First-principles data

[DFT-r2SCAN] 4H-silicon carbide, Sc dopant on a Si site complexed with a S dopant on a C site (Sc_Si–S_C), 4H host, defect with charge +1 and trigonal C3v symmetry: average distance between the defect S atom and 3 neighboring Si atoms = 2.166 Å, net integrated spin magnetization = 0 μB